Formula  Case  Theory  Remark  Result
bromellite (BeO)  C dopant on a Be site, charge state -2, C relaxed off-center, resembling an interstitial–vacancy pair  r2SCAN  -  distance from C to O (the nearest O among the neighbors of C and of its starting site) 1.28 Å; stretching force constant between C and O (the nearest O among the neighbors of C and of its starting site) 56.0 eV/Å²; distance from C to Be (the 2 nearest Be among the neighbors of C and of its starting site) 1.67 Å; stretching force constant between C and Be (the 2 nearest Be among the neighbors of C and of its starting site) 14.9 eV/Å²; distance from C to O (the 2nd nearest O among the neighbors of C and of its starting site) 2.60 Å; stretching force constant between C and O (the 2nd nearest O among the neighbors of C and of its starting site) -0.4 eV/Å²
amorphous Ga-Zn-O with Ga:Zn = 2:1  O atom (of a hydroxyl; neighbours Ga at 1.84 Å (which has 4 O), Zn at 1.89 Å (4 O); H at 0.987 Å; 0.99 Å from the defect) at interstitial H (charge +1; as a hydroxyl; nearest metals Zn at 2.4 Å, Ga at 2.5 Å, Ga at 2.8 Å, Ga at 2.8 Å and Ga at 2.9 Å)  r2SCAN ΔSCF  a learned potential made the glass; includes a lasting rearrangement of the glass; without the cell's charged background, about 0.2 eV higher per unit of positive charge  core-level O 1s binding-energy shift (relative to its element's mean in the defect-free film) 1.43 eV
[Cu(C6H8N3O2)(H2O)4]+ (solvent: water)  octahedral, doublet, ligand bound by 1 amine N and 1 ring N, protonated at ring N; ligand, in any protonation state: L-histidinate  ωB97M-V/SMD//B3LYP-D4 with no outer waters  -  intrinsic atomic orbital charge on Cu 1.38 e; intrinsic atomic orbital charge on the L-histidinate ligand -0.56 e; mean intrinsic atomic orbital charge per water ligand 0.04 e; intrinsic atomic orbital charge on the most positive H 0.436 e; spin population on Cu 0.73
(2×1)-reconstructed Si(001) slab with the remaining surface sites capped by Cl atoms  reaction GeH3SiH3(g) → GeH2SiH3* + H* (dissociative adsorption) at the two atoms of one dimer (bare Si and bare Si), 2.36 nm² surface cell  RPBE//r2SCAN+rVV10  r2SCAN+rVV10 missed its lab check on barriers  activation barrier (from the adsorbed state) 0.33 eV; transition-state energy (relative to the separated reactants) 0.25 eV; reverse barrier 1.91 eV